ordered In₀.₅Al₀.₅Se₀.₂₅S₀.₇₅ (Cm) / SevenNet-0 (machine-learned potential) (remark: doubtful: the cell and its end members may not have kept one structure) / formation energy referenced to the C2/m phases of InAlS₂ and InAlSe₂ -2.456 meV/atom